{"formula": "amorphous ternary oxide containing gallium and zinc in a mole ratio of 2 to 1", "case": "O atom (bonded to 2 Ga and 2 Zn at 1.81 to 2.31 Å), quenched, defect-free, sample ID 3", "xc": "r²SCAN with semicore states", "remark": "such values missed their lab check; a learned potential made the glass", "¹⁷O quadrupole coupling constant (C_Q) [MHz]": 3.86}
{"formula": "amorphous 2:3:1 indium-gallium-zinc oxide", "case": "O atom (bonded to 3 In; 3.31 Å from the defect) at an O vacancy holding one H (charge -1; as H on metal; the missing O was bonded to 2 In and 2 Ga; nearest metals Ga at 1.8 Å, In at 2.4 Å, Ga at 2.5 Å, In at 3.1 Å and In at 3.3 Å)", "xc": "HSE06 on r²SCAN geometries", "remark": "such values missed their lab check; a learned potential made the glass; it may ionize in a larger cell; metals trap two of the electrons, and in HSE06 such forms are almost never as stable as charge +1", "¹⁷O quadrupole coupling constant (C_Q) [MHz]": 6.21}
{"formula": "amorphous 4:1:1 indium-gallium-zinc oxide", "case": "O atom (bonded to 2 In, 1 Ga and 1 Zn at 1.84 to 2.30 Å), quenched, defect-free, sample ID 6", "xc": "LAK on r²SCAN geometries", "remark": "such values missed their lab check; a learned potential made the glass", "¹⁷O quadrupole coupling constant (C_Q) [MHz]": -2.66}
{"formula": "amorphous 2:1:3 indium-gallium-zinc oxide", "case": "O atom (bonded to 2 In, 1 Ga and 1 Zn; 3.13 Å from the defect) at an O vacancy holding one H (charge -1; as H on metal; the missing O was bonded to 1 In, 1 Ga and 1 Zn; nearest metals Zn at 1.7 Å, Ga at 1.7 Å, In at 2.3 Å, In at 2.8 Å and Zn at 3.2 Å)", "xc": "DFT (r2SCAN)", "remark": "such values missed their lab check; a learned potential made the glass; it may ionize in a larger cell; metals trap two of the electrons, and in HSE06 such forms are almost never as stable as charge +1", "¹⁷O quadrupole coupling constant (C_Q) [MHz]": -1.58, "asymmetry parameter η of the electric field gradient tensor": 0.62}
{"formula": "amorphous 1:2:1 indium-gallium-zinc oxide", "case": "O atom (bonded to 1 In and 2 Ga at 1.85 to 2.22 Å), quenched, defect-free, sample ID 7", "xc": "r²SCAN with semicore states", "remark": "such values missed their lab check; a learned potential made the glass", "¹⁷O quadrupole coupling constant (C_Q) [MHz]": 5.62}
{"formula": "amorphous ternary oxide containing indium and gallium in a mole ratio of 1 to 5", "case": "O atom (bonded to 1 In and 3 Ga at 1.85 to 2.29 Å), quenched, defect-free, sample ID 8", "xc": "r²SCAN with semicore states", "remark": "such values missed their lab check; a learned potential made the glass; the sign means little, as η is near 1", "¹⁷O quadrupole coupling constant (C_Q) [MHz]": 3.09}
{"formula": "amorphous ternary oxide containing indium and zinc in a mole ratio of 1 to 3", "case": "O atom (bonded to 4 Zn; 2.69 Å from the defect) at an O vacancy holding two H (charge 0; as two H on metals; the missing O was bonded to 4 Zn; nearest metals Zn at 1.7 Å, Zn at 2.0 Å, Zn at 2.5 Å, Zn at 3.1 Å and Zn at 3.4 Å)", "xc": "HSE06 on r²SCAN geometries", "remark": "such values missed their lab check; a learned potential made the glass; includes a lasting rearrangement of the glass", "¹⁷O quadrupole coupling constant (C_Q) [MHz]": -3.20}
{"formula": "amorphous InGaZnO4 with a low mass density of 5.53 g cm⁻³", "case": "O atom (bonded to 1 Ga and 3 Zn; 3.85 Å from the defect) at two interstitial H from a split H2 (charge 0; as one H on metal and a hydroxyl; the metals nearest to either H are Zn at 1.7 Å, Zn at 1.7 Å, Zn at 2.3 Å, Ga at 2.4 Å and Ga at 2.6 Å)", "xc": "HSE06 on r²SCAN geometries", "remark": "such values missed their lab check; a learned potential made the glass", "¹⁷O quadrupole coupling constant (C_Q) [MHz]": 2.20}
{"formula": "amorphous In-Ga-Zn oxide (In:Ga:Zn = 1:3:6)", "case": "O atom (bonded to 1 Ga and 2 Zn; 3.46 Å from the defect) at an O vacancy holding two H (charge 0; as two H on metals; the missing O was bonded to 4 Zn; nearest metals Zn at 1.8 Å, Zn at 2.1 Å, Zn at 2.4 Å, Zn at 2.8 Å and Ga at 3.4 Å)", "xc": "HSE06 on r²SCAN geometries", "remark": "such values missed their lab check; a learned potential made the glass", "¹⁷O quadrupole coupling constant (C_Q) [MHz]": 5.06}
{"formula": "amorphous ternary oxide containing gallium and zinc in a mole ratio of 1 to 1", "case": "O atom (bonded to 2 Ga and 1 Zn; 2.96 Å from the defect) at an O vacancy holding two H (charge 0; as two H on metals; the missing O was bonded to 2 Ga and 1 Zn; nearest metals Ga at 1.8 Å, Zn at 2.0 Å, Zn at 3.0 Å, Zn at 3.1 Å and Ga at 3.2 Å)", "xc": "DFT (r2SCAN)", "remark": "such values missed their lab check; a learned potential made the glass; includes a lasting rearrangement of the glass; the sign means little, as η is near 1", "¹⁷O quadrupole coupling constant (C_Q) [MHz]": 3.93, "asymmetry parameter η of the electric field gradient tensor": 1}
{"formula": "amorphous Ga-Zn oxide (Ga:Zn = 5:1)", "case": "O atom (bonded to 1 Ga and 2 Zn; to 2 Ga and 2 Zn without the defect; 2.28 Å from the defect) at an O vacancy (charge 0; the missing O was bonded to 2 Ga and 1 Zn; nearest metals Ga at 1.2 Å, Ga at 1.6 Å, Zn at 2.5 Å, Ga at 3.1 Å and Ga at 3.3 Å)", "xc": "LAK on r²SCAN geometries", "remark": "such values missed their lab check; a learned potential made the glass", "¹⁷O quadrupole coupling constant (C_Q) [MHz]": 3.68}
{"formula": "amorphous 1:4:1 indium-gallium-zinc oxide", "case": "O atom (bonded to 1 In, 1 Ga and 1 Zn; 2.66 Å from the defect) at an O vacancy (charge +2; the missing O was bonded to 2 Ga and 1 Zn; nearest metals Zn at 2.0 Å, Ga at 2.4 Å, Ga at 3.0 Å, Zn at 3.5 Å and In at 3.6 Å)", "xc": "LAK on r²SCAN geometries", "remark": "such values missed their lab check; a learned potential made the glass", "¹⁷O quadrupole coupling constant (C_Q) [MHz]": 4.19}
{"formula": "amorphous ternary oxide containing indium and gallium in a mole ratio of 2 to 1", "case": "O atom (bonded to 3 In and 1 Ga; 3.25 Å from the defect) at interstitial H (charge -1; as a hydroxyl; nearest metals In at 2.6 Å, In at 2.8 Å, In at 2.8 Å, In at 2.8 Å and Ga at 2.8 Å)", "xc": "LAK on r²SCAN geometries", "remark": "such values missed their lab check; a learned potential made the glass; metals trap two of the electrons, and in HSE06 such forms are almost never as stable as charge +1; includes a lasting rearrangement of the glass", "¹⁷O quadrupole coupling constant (C_Q) [MHz]": -1.88}
{"formula": "amorphous ternary oxide containing indium and gallium in a mole ratio of 1 to 2", "case": "O atom (bonded to 2 Ga; 3.21 Å from the defect) at an O vacancy (charge +2; the missing O was bonded to 1 In and 2 Ga; nearest metals In at 2.1 Å, Ga at 2.2 Å, Ga at 2.4 Å, Ga at 3.0 Å and Ga at 3.7 Å)", "xc": "LAK on r²SCAN geometries", "remark": "such values missed their lab check; a learned potential made the glass; includes a lasting rearrangement of the glass", "¹⁷O quadrupole coupling constant (C_Q) [MHz]": -5.72}
{"formula": "amorphous ternary oxide containing indium and gallium in a mole ratio of 3 to 1", "case": "O atom (bonded to 2 In and 1 Ga at 1.82 to 2.17 Å) (the higher in coupling of 2 such), quenched, defect-free, sample ID 6", "xc": "LAK on r²SCAN geometries", "remark": "such values missed their lab check; a learned potential made the glass", "¹⁷O quadrupole coupling constant (C_Q) [MHz]": 5.84}
{"formula": "amorphous In-Zn oxide (In:Zn = 2:1)", "case": "O atom (bonded to 2 In and 2 Zn; 3.70 Å from the defect) at an O vacancy holding one H (charge -1; as H on metal; the missing O was bonded to 3 In; nearest metals In at 1.7 Å, In at 2.3 Å, In at 2.5 Å, In at 3.0 Å and In at 3.0 Å)", "xc": "LAK on r²SCAN geometries", "remark": "such values missed their lab check; a learned potential made the glass; the structure isn't a minimum in HSE06; it may ionize in a larger cell; metals trap two of the electrons, and in HSE06 such forms are almost never as stable as charge +1", "¹⁷O quadrupole coupling constant (C_Q) [MHz]": 2.14}